Simulation summary

According to r2SCAN+rVV10, the reaction SiHCl3(g) → SiHCl2* + Cl* (dissociative adsorption; the two halves go to the two atoms of one dimer) at whichever two nearby dimer atoms give the lowest path (bare Si and bare Si) on clean Si(001)-2×1, strained by +3.0% in its plane (2.51 nm² cell) has a zero-point correction to the activation barrier (from the adsorbed state) of -0.01 eV, a zero-point correction to the transition-state energy (relative to the separated reactants) of 0.00 eV, a zero-point correction to the adsorption energy before reaction of 0.01 eV and a zero-point correction to the reaction energy (from the separated reactants to the product) of 0.03 eV.